Calculated properties

Crystal & Symmetry & Theory & E$_{f}$ [eV atom⁻¹] \\
\hline
HfNb$_{2}$O$_{7}$ & Pa-3, no. 205 & HSE06 & -2.99 \\
Nb$_{8}$Fe & Fmmm, no. 69 & r2SCAN & 0.05 \\
ScAlO3 & R-3 & r2SCAN & -3.51 \\
Mg$_{2}$Al$_{3}$CrS$_{8}$ & R-3m, no. 166 & r2SCAN & -1.35 \\